Relaxed structures from a DFT study of Te on P's site at the P core of the 90° Shockley partial in InP (F-43m)

They can include metastable forms and reference structures, such as a clean host or a free molecule. Learned potentials proposed many of the starting structures, and made any amorphous part.

The defect in the dipole's cell (In288P287Te, charge +1), relaxed in r2SCAN:
576
Lattice="20.4103 -20.5032 0.021 22.9027 20.5032 -0.0398 0 0 16.707" pbc="T T T"
P 11.42 -10.65 0.017
P 21.137 -7.259 0.001
P 28.299 -7.273 0.002
In 8.951 -6.36 0.014
In 23.545 -6.4 -0.001
In 30.698 -6.449 0.024
P 30.775 -3.878 0.012
P 37.692 -3.929 0.002
P 8.852 -3.808 0.013
P 23.689 -3.838 -0.005
In 3.965 -2.976 0.004
In 18.928 -2.983 -0.004
P 19.363 -0.45 -0.008
In 1.113 0.428 0
In 8.185 0.406 0.033
P 22.068 2.991 -0.009
In 17.375 3.899 -0.005
In 24.479 3.869 -0.012
P 17.442 6.442 0.005
P 24.596 6.422 -0.006
P 31.879 6.423 0.018
In 19.83 7.283 -0.004
In 27.01 7.275 -0.007
P 12.649 9.786 -0.013
P 19.842 9.834 0.004
P 27.052 9.832 -0.007
In 15.042 10.618 0.033
In 22.235 10.695 -0.009
In 29.468 10.694 0.007
P 22.183 13.252 -0.015
P 29.44 13.253 -0.015
In 17.391 14.022 -0.002
In 24.587 14.107 -0.022
In 19.641 17.489 -0.031
P 3.534 -0.44 0.064
P 15.007 13.169 0.089
In 14.543 0.593 0.195
In 33.186 -3.133 0.28
P 33.933 -0.652 0.891
In 12.054 0.595 1.462
P 35.998 -0.632 1.748
P 12.753 -3.715 1.927
In 12.674 -6.291 2.028
P 29.965 -0.537 2.01
In 25.382 0.443 1.992
In 40.858 0.45 2.038
P 11.425 3.037 2.012
In 6.759 3.894 2.03
In 13.786 3.939 2.046
In 35.892 3.881 2.05
In 9.067 7.275 2.029
In 23.227 17.511 2.048
P 22.845 20.058 2.044
P 17.638 -17.503 2.084
In 20.052 -16.645 2.091
P 19.92 -14.092 2.09
P 27.084 -14.063 2.065
In 15.086 -13.208 2.094
In 22.328 -13.241 2.089
P 22.286 -10.686 2.087
P 29.448 -10.686 2.077
P 15.053 -10.647 2.09
In 31.858 -9.911 2.089
In 10.215 -9.753 2.114
In 17.485 -9.802 2.093
In 24.685 -9.829 2.088
P 31.843 -7.37 2.095
P 24.711 -7.275 2.087
P 10.232 -7.172 2.1
P 17.523 -7.242 2.098
In 19.949 -6.397 2.092
In 27.109 -6.443 2.086
P 27.198 -3.884 2.079
P 5.222 -3.813 2.105
P 20.098 -3.838 2.097
In 36.515 -3.151 2.108
In 29.59 -3.087 2.093
In 22.52 -2.967 2.08
In 7.646 -2.912 2.139
In 15.279 -2.925 2.058
P 15.905 -0.44 2.116
P 22.945 -0.426 2.058
In 4.786 0.431 2.129
In 18.277 0.426 2.107
P 4.395 2.976 2.068
P 18.505 2.982 2.083
P 25.704 2.992 2.064
In 28.145 3.84 2.075
In 20.894 3.856 2.083
P 21.004 6.412 2.086
P 28.234 6.399 2.081
P 35.546 6.405 2.062
P 13.841 6.473 2.082
In 30.658 7.25 2.136
In 16.245 7.259 2.094
In 23.4 7.284 2.084
P 16.247 9.805 2.116
P 23.436 9.842 2.082
P 30.707 9.826 2.095
In 18.635 10.661 2.094
In 25.843 10.703 2.081
P 18.585 13.215 2.095
P 25.811 13.262 2.071
In 20.971 14.084 2.076
In 28.226 14.133 2.075
P 20.839 16.641 2.058
In 34.225 -6.558 2.225
Te 33.097 2.863 2.232
P 7.238 -0.376 2.251
P 34.166 -4.015 2.415
In 32.298 0.112 2.704
P 12.32 -0.418 3.853
In 37.098 0.421 3.989
In 11.645 -2.881 4.087
P 26.424 -0.446 4.139
P 39.571 -0.437 4.055
In 1.139 0.434 4.15
In 28.804 0.408 4.071
P 14.923 2.972 4.119
P 7.877 3.103 4.14
In 10.267 3.936 4.111
In 39.348 3.85 4.147
P 10.257 6.478 4.119
P 24.438 16.65 4.141
In 19.643 17.523 4.134
P 21.235 -17.519 4.179
In 23.637 -16.661 4.182
P 16.292 -14.095 4.178
P 23.509 -14.108 4.178
In 25.905 -13.256 4.172
In 18.716 -13.238 4.179
P 11.421 -10.673 4.193
P 18.682 -10.681 4.176
P 25.852 -10.705 4.175
In 28.249 -9.885 4.17
In 13.838 -9.756 4.174
In 21.097 -9.829 4.176
P 21.138 -7.271 4.175
P 28.241 -7.342 4.177
P 13.86 -7.176 4.151
In 30.653 -6.616 4.19
In 16.313 -6.359 4.183
In 23.541 -6.407 4.173
In 9.03 -6.23 4.192
P 30.622 -4.089 4.173
P 37.706 -3.906 4.207
P 16.43 -3.798 4.189
P 23.675 -3.85 4.169
P 9.066 -3.628 4.197
In 3.939 -2.988 4.183
In 18.896 -2.963 4.178
In 26.076 -2.996 4.168
P 3.54 -0.446 4.173
P 19.36 -0.433 4.235
In 14.715 0.4 4.193
In 21.787 0.437 4.177
P 29.306 2.938 4.203
P 22.082 2.988 4.165
P 36.907 2.974 4.179
In 17.309 3.829 4.162
In 24.493 3.86 4.155
P 17.408 6.388 4.18
P 24.612 6.421 4.165
In 19.8 7.25 4.173
In 34.315 7.249 4.182
In 12.654 7.282 4.169
In 27.024 7.289 4.171
P 12.642 9.823 4.175
P 19.827 9.806 4.178
P 27.079 9.855 4.164
In 15.051 10.603 4.212
In 22.221 10.678 4.171
In 29.497 10.743 4.173
P 22.174 13.236 4.164
P 29.509 13.32 4.157
In 17.395 14.038 4.191
In 24.576 14.095 4.156
P 31.873 6.367 4.253
P 15.029 13.145 4.267
In 8.361 0.586 4.38
In 32.922 -3.202 4.515
In 31.722 3.817 4.532
P 32.239 -0.705 5.199
In 10.846 0.587 5.651
P 30.15 -0.656 5.975
P 36.117 -0.5 6.131
In 40.827 0.43 6.149
P 11.432 3.035 6.174
In 20.883 3.841 6.25
In 13.821 3.854 6.222
P 13.836 6.41 6.239
In 9.068 7.269 6.221
P 25.801 13.246 6.242
In 20.972 14.093 6.249
In 28.215 14.11 6.238
P 20.835 16.653 6.226
In 23.224 17.522 6.226
P 22.853 20.072 6.192
P 17.627 -17.519 6.276
In 20.043 -16.658 6.271
P 19.91 -14.102 6.27
P 27.084 -14.069 6.274
In 22.32 -13.251 6.268
In 15.088 -13.212 6.267
P 22.278 -10.693 6.268
P 29.45 -10.686 6.262
P 15.056 -10.65 6.255
In 31.854 -9.889 6.29
In 10.218 -9.755 6.281
In 17.485 -9.809 6.263
In 24.677 -9.835 6.26
P 17.529 -7.252 6.256
P 24.7 -7.282 6.265
P 31.845 -7.347 6.302
P 10.232 -7.173 6.277
In 27.101 -6.465 6.268
In 19.952 -6.403 6.262
In 12.672 -6.293 6.263
P 27.173 -3.91 6.267
P 5.201 -3.842 6.261
P 20.099 -3.849 6.256
P 12.741 -3.712 6.269
In 29.563 -3.152 6.251
In 36.511 -3.053 6.277
In 22.519 -2.979 6.261
In 7.614 -2.918 6.263
In 15.247 -2.91 6.3
P 6.992 -0.433 6.314
P 22.942 -0.44 6.266
In 4.625 0.425 6.296
In 18.117 0.432 6.308
In 25.341 0.457 6.256
P 4.385 2.982 6.256
P 18.482 2.976 6.255
P 25.665 3.002 6.261
In 6.76 3.884 6.256
In 28.087 3.864 6.27
In 35.645 3.865 6.28
P 20.997 6.402 6.259
P 28.228 6.42 6.265
P 35.565 6.416 6.26
In 16.229 7.24 6.271
In 23.397 7.27 6.253
In 30.651 7.294 6.318
P 16.243 9.79 6.298
P 23.432 9.829 6.256
P 30.698 9.857 6.271
In 18.633 10.645 6.267
In 25.84 10.688 6.252
P 18.594 13.198 6.268
In 34.241 -6.558 6.376
P 15.658 -0.375 6.416
P 34.205 -4.012 6.506
P 33.224 2.942 6.472
In 33.848 0.46 6.84
P 10.574 -0.436 8.028
In 29.105 0.433 8.209
In 37.361 0.399 8.168
In 25.899 -13.205 8.346
P 25.873 -10.655 8.35
In 28.278 -9.828 8.347
P 13.894 -7.227 8.326
In 16.335 -6.393 8.35
P 16.482 -3.841 8.345
In 26.09 -2.968 8.349
In 11.27 -2.901 8.259
P 19.358 -0.453 8.346
P 39.744 -0.455 8.278
P 26.629 -0.437 8.266
In 21.757 0.442 8.333
P 36.879 2.934 8.338
P 7.936 2.98 8.321
P 22.06 2.99 8.346
P 29.381 2.975 8.314
P 15 3.104 8.334
In 10.296 3.89 8.274
In 17.374 3.898 8.348
In 24.469 3.87 8.348
In 39.298 3.856 8.322
P 10.256 6.437 8.301
P 24.594 6.423 8.349
In 12.657 7.241 8.326
In 19.829 7.283 8.349
P 12.65 9.784 8.341
P 27.05 9.833 8.347
In 22.234 10.696 8.344
P 22.183 13.253 8.339
P 29.438 13.256 8.337
In 24.586 14.108 8.331
P 24.455 16.663 8.314
In 19.641 17.491 8.323
P 21.229 -17.522 8.36
In 23.626 -16.658 8.362
P 16.284 -14.09 8.359
P 23.515 -14.1 8.356
In 18.709 -13.235 8.359
P 11.417 -10.661 8.374
P 18.676 -10.676 8.356
In 13.845 -9.793 8.351
In 21.092 -9.823 8.355
P 21.134 -7.264 8.356
P 28.301 -7.272 8.356
In 8.95 -6.36 8.368
In 23.543 -6.403 8.355
In 30.701 -6.447 8.379
P 30.779 -3.877 8.366
P 37.694 -3.931 8.355
P 8.851 -3.808 8.366
P 23.686 -3.84 8.352
In 3.964 -2.975 8.357
In 18.925 -2.986 8.352
P 3.533 -0.44 8.418
In 1.111 0.426 8.356
In 8.185 0.406 8.386
P 17.442 6.441 8.358
P 31.879 6.367 8.391
In 27.01 7.275 8.356
In 34.303 7.264 8.351
P 19.841 9.834 8.358
In 15.044 10.612 8.389
In 29.465 10.699 8.362
P 15.011 13.162 8.449
In 17.393 14.021 8.352
In 14.543 0.592 8.548
In 31.851 3.791 8.495
In 33.18 -3.102 8.647
P 33.931 -0.627 9.261
In 12.054 0.595 9.816
P 36.005 -0.631 10.097
P 12.752 -3.716 10.28
In 25.374 0.446 10.349
P 17.628 -17.507 10.437
In 20.042 -16.646 10.444
P 19.917 -14.094 10.443
P 27.086 -14.062 10.419
In 15.036 -13.259 10.448
In 22.326 -13.241 10.443
P 15.038 -10.683 10.444
P 22.287 -10.685 10.44
P 29.45 -10.684 10.431
In 31.86 -9.91 10.442
In 17.468 -9.821 10.446
In 24.686 -9.825 10.441
P 31.845 -7.369 10.448
P 24.718 -7.269 10.44
In 19.943 -6.404 10.446
In 27.118 -6.43 10.44
In 12.673 -6.292 10.381
P 27.223 -3.869 10.431
In 29.617 -3.05 10.449
In 22.516 -2.969 10.436
In 15.278 -2.926 10.411
P 30.047 -0.506 10.363
P 22.94 -0.428 10.413
In 40.847 0.448 10.392
P 4.4 2.976 10.421
P 11.426 3.037 10.366
P 18.501 2.982 10.437
P 25.699 2.993 10.417
In 35.551 3.728 10.425
In 28.147 3.831 10.426
In 6.763 3.895 10.383
In 13.787 3.939 10.4
In 20.888 3.857 10.438
P 35.51 6.322 10.417
P 21.002 6.413 10.44
P 28.239 6.396 10.434
P 13.842 6.472 10.435
In 9.068 7.276 10.382
In 16.246 7.256 10.448
In 23.398 7.285 10.438
P 23.434 9.843 10.436
P 30.704 9.832 10.446
In 18.635 10.661 10.448
In 25.842 10.705 10.434
P 25.81 13.264 10.424
In 20.971 14.086 10.43
In 28.224 14.137 10.427
P 20.837 16.642 10.412
In 23.226 17.512 10.402
P 22.838 20.057 10.399
In 10.213 -9.751 10.466
P 17.516 -7.256 10.452
P 10.231 -7.17 10.453
P 5.221 -3.809 10.458
P 20.094 -3.844 10.451
In 36.515 -3.146 10.457
In 7.646 -2.911 10.492
P 15.903 -0.441 10.47
In 4.786 0.43 10.483
In 18.274 0.425 10.462
In 30.667 7.255 10.48
P 16.249 9.802 10.472
P 18.586 13.215 10.45
In 34.225 -6.552 10.578
P 7.238 -0.375 10.605
P 33.04 2.876 10.597
P 34.168 -4.009 10.765
In 32.346 0.411 11.002
P 12.319 -0.418 12.207
In 37.085 0.424 12.347
In 11.645 -2.88 12.44
P 39.561 -0.438 12.411
In 28.82 0.426 12.388
P 21.24 -17.519 12.525
In 23.64 -16.66 12.532
P 16.283 -14.101 12.527
P 23.511 -14.107 12.53
In 25.907 -13.253 12.524
In 18.707 -13.243 12.529
P 11.422 -10.67 12.543
P 18.68 -10.685 12.529
P 25.855 -10.701 12.527
In 28.252 -9.879 12.523
In 13.838 -9.759 12.521
In 21.095 -9.83 12.528
P 21.139 -7.272 12.528
P 28.247 -7.335 12.529
P 13.861 -7.178 12.502
In 30.659 -6.606 12.541
In 16.312 -6.361 12.535
In 23.543 -6.405 12.525
In 9.03 -6.227 12.544
P 30.639 -4.079 12.52
P 16.43 -3.799 12.543
P 23.683 -3.848 12.521
In 3.939 -2.987 12.537
In 18.895 -2.964 12.532
In 26.085 -2.99 12.516
P 3.539 -0.446 12.526
P 26.44 -0.442 12.484
In 1.137 0.433 12.501
In 14.715 0.401 12.547
In 21.785 0.438 12.532
P 29.348 2.948 12.532
P 14.922 2.972 12.474
P 22.078 2.989 12.518
P 36.856 2.971 12.491
P 7.878 3.104 12.494
In 17.308 3.829 12.518
In 39.299 3.844 12.476
In 10.269 3.936 12.465
In 24.488 3.862 12.504
P 17.409 6.387 12.536
P 24.612 6.423 12.517
P 10.258 6.478 12.473
In 12.655 7.282 12.523
In 19.8 7.25 12.528
In 27.026 7.29 12.515
In 34.309 7.252 12.504
P 12.643 9.823 12.529
P 19.828 9.807 12.532
P 27.078 9.857 12.516
In 22.221 10.679 12.525
In 29.494 10.752 12.519
P 22.174 13.236 12.518
P 29.507 13.327 12.508
In 17.394 14.041 12.544
In 24.575 14.096 12.51
P 24.437 16.65 12.494
In 19.639 17.524 12.488
P 37.703 -3.903 12.56
P 9.066 -3.625 12.551
P 19.359 -0.433 12.589
In 31.835 3.787 12.643
P 31.877 6.363 12.589
In 15.051 10.605 12.565
P 15.029 13.145 12.618
In 8.362 0.586 12.733
In 32.924 -3.14 12.84
P 32.247 -0.646 13.478
In 10.846 0.587 14.005
P 30.168 -0.645 14.294
P 36.115 -0.498 14.498
In 40.826 0.429 14.497
P 11.432 3.035 14.529
P 22.852 20.072 14.545
P 17.63 -17.518 14.591
In 20.045 -16.656 14.61
P 19.911 -14.101 14.619
P 27.084 -14.068 14.626
In 15.091 -13.209 14.615
In 22.321 -13.249 14.619
P 22.28 -10.691 14.619
P 29.45 -10.685 14.614
P 15.058 -10.647 14.605
In 31.854 -9.888 14.642
In 10.219 -9.75 14.627
In 17.487 -9.807 14.615
In 24.679 -9.832 14.612
P 17.531 -7.25 14.608
P 24.705 -7.278 14.616
P 10.232 -7.169 14.629
In 27.106 -6.458 14.619
In 19.955 -6.401 14.614
In 12.673 -6.29 14.614
P 27.186 -3.902 14.616
P 5.202 -3.842 14.615
P 20.103 -3.847 14.608
P 12.742 -3.71 14.621
In 29.578 -3.143 14.593
In 36.506 -3.053 14.632
In 22.523 -2.977 14.61
In 7.614 -2.918 14.617
P 22.949 -0.438 14.616
In 4.625 0.425 14.648
In 25.35 0.458 14.598
P 4.386 2.982 14.608
P 18.482 2.977 14.61
P 25.67 3.004 14.603
In 20.884 3.842 14.604
In 6.76 3.885 14.609
In 13.821 3.854 14.577
In 28.093 3.864 14.574
In 35.647 3.868 14.605
P 13.836 6.411 14.593
P 20.998 6.402 14.613
P 28.229 6.422 14.611
P 35.569 6.419 14.591
In 16.229 7.241 14.625
In 9.069 7.27 14.574
In 23.398 7.27 14.604
In 30.646 7.309 14.631
P 23.433 9.829 14.61
P 30.698 9.869 14.614
In 18.633 10.647 14.621
In 25.841 10.688 14.604
P 18.593 13.2 14.622
P 25.802 13.246 14.596
In 20.972 14.093 14.603
In 28.216 14.111 14.593
P 20.834 16.653 14.579
In 23.224 17.522 14.58
P 31.843 -7.345 14.654
In 34.237 -6.548 14.72
In 15.248 -2.908 14.653
P 6.992 -0.432 14.667
In 18.118 0.432 14.662
P 33.229 2.94 14.728
P 16.243 9.791 14.652
P 34.194 -4.002 14.831
P 15.659 -0.374 14.77
In 33.829 0.457 15.167
P 10.574 -0.435 16.382
In 29.123 0.421 16.517
In 37.368 0.386 16.53
In 11.271 -2.901 16.612
P 39.753 -0.455 16.634
P 26.638 -0.434 16.613
P 36.943 2.941 16.637
P 29.347 2.973 16.649
In 10.294 3.89 16.628
In 31.75 3.885 16.584
In 39.358 3.867 16.649
P 21.225 -17.521 16.706
In 23.624 -16.658 16.713
P 16.297 -14.08 16.708
P 23.514 -14.1 16.708
In 18.721 -13.227 16.709
In 25.899 -13.205 16.699
P 18.682 -10.668 16.708
P 25.873 -10.656 16.702
In 13.85 -9.783 16.698
In 21.098 -9.819 16.707
In 28.277 -9.829 16.699
P 13.896 -7.219 16.678
In 16.338 -6.388 16.701
P 16.484 -3.837 16.698
In 26.093 -2.966 16.694
In 21.763 0.442 16.683
P 7.934 2.98 16.675
P 15.001 3.105 16.689
P 10.255 6.438 16.655
In 12.656 7.242 16.68
In 34.324 7.278 16.67
P 24.455 16.663 16.667
